1. OV⁰ in 3C-SiC with cap Sn at (+1.6, +1.2, −1.2)% strain: r2SCAN zero-phonon line 1.268 eV, Huang-Rhys factor S 1.51
2. 3C-SiC:OV⁰ at ε = (+2, +2, −1)%: ΔSCF r2SCAN zero-phonon line 0.9743 eV